TlCu2SbSe4 (P3121) by r2SCAN+rVV10 → density 6.25 g/cm³, energy above competing phases 76 meV/atom, cohesive energy 3.24 eV/atom
NF3 (Fd-3) by r2SCAN+rVV10 → density 1.82 g/cm³, energy above competing phases 20 meV/atom, cohesive energy 2.42 eV/atom
CrMn4Cu2Al5Si6 (R-3m) by DFT-r2SCAN → density 4.54 g/cm³, energy above competing phases 152 meV/atom, cohesive energy 4.04 eV/atom, states at Fermi level 0.25 per eV per atom
AlSiO2N (Cc) by DFT-r2SCAN → density 2.66 g/cm³, energy above competing phases 78 meV/atom, cohesive energy 6.24 eV/atom
LiCu5AgBe3 (P4mm) by DFT-r2SCAN → density 6.83 g/cm³, energy above competing phases 47 meV/atom, cohesive energy 3.59 eV/atom, states at Fermi level 0.26 per eV per atom
Li2CuAl (F-43m) by DFT-PBEsol → density 3.24 g/cm³, states at Fermi level 0.33 per eV per atom
MgGa2GeN4 (I-42m) by DFT-r2SCAN → density 5.27 g/cm³, energy above competing phases 24 meV/atom, cohesive energy 4.47 eV/atom
WP6F18 (R-3) by r2SCAN+rVV10 → density 3.31 g/cm³, energy above competing phases -38 meV/atom, cohesive energy 4.36 eV/atom
Mg2CdGa2Sb2Se3 (Imm2) by DFT-r2SCAN → density 4.62 g/cm³, energy above competing phases 77 meV/atom, cohesive energy 3.04 eV/atom
Sr3CaB8O16 (Pba2) by DFT-r2SCAN → density 3.21 g/cm³, energy above competing phases 10 meV/atom, cohesive energy 6.54 eV/atom
Ba3ZrSnO6 (R-3) by DFT-r2SCAN → density 6.01 g/cm³, cohesive energy 5.70 eV/atom
chalcopyrite LiInS2 (I-42d) by DFT-r2SCAN → density 3.38 g/cm³, energy above competing phases -62 meV/atom, cohesive energy 3.60 eV/atom; vs experimental value: LiInS2 (Pna21): density = 3.52 g/cm³ (single crystal, as-grown, yellowish)
RbKHfTaON3 (Pbca) by DFT-r2SCAN → density 5.92 g/cm³, energy above competing phases 63 meV/atom, cohesive energy 5.72 eV/atom
NaFeS2 (Pna21) by DFT-r2SCAN → density 2.58 g/cm³, energy above competing phases -1 meV/atom, cohesive energy 3.82 eV/atom
LiAgCl2 (R-3m) by r2SCAN+rVV10 → density 4.11 g/cm³, energy above competing phases 23 meV/atom, cohesive energy 3.23 eV/atom
Gd6Si3B (Amm2) by DFT-r2SCAN → density 7.40 g/cm³, energy above competing phases 135 meV/atom, cohesive energy 4.97 eV/atom, states at Fermi level 0.69 per eV per atom
InO (Pbca) by DFT-r2SCAN → density 5.56 g/cm³, energy above competing phases 93 meV/atom, cohesive energy 4.07 eV/atom
Al12W5N13 (I-4m2) by DFT-r2SCAN → density 6.97 g/cm³, energy above competing phases 91 meV/atom, cohesive energy 6.09 eV/atom, states at Fermi level 0.10 per eV per atom
MgAl2O4 (I-42d) by DFT-r2SCAN → density 2.60 g/cm³, cohesive energy 5.94 eV/atom; vs experimental value: MgAl2O4 (Fd-3m): density = 3.582 g/cm³ (298 K), cohesive energy = 6.101 eV per atom
TaCoSi (F-43m) by DFT-r2SCAN → density 10.18 g/cm³, energy above competing phases 63 meV/atom, cohesive energy 6.40 eV/atom
Ga4OSe4 (Cm) by DFT-r2SCAN → density 4.66 g/cm³, energy above competing phases 56 meV/atom, cohesive energy 3.60 eV/atom
Hf2NbC3 (P-3m1) by DFT-r2SCAN → density 11.17 g/cm³, energy above competing phases 1 meV/atom, cohesive energy 7.95 eV/atom, states at Fermi level 0.25 per eV per atom
Cs6TaVTe8 (Pmn21) by r2SCAN+rVV10 → density 4.74 g/cm³, energy above competing phases 1 meV/atom, cohesive energy 3.39 eV/atom
HgAs2 (P-3m1) by DFT-r2SCAN → density 6.83 g/cm³, cohesive energy 2.06 eV/atom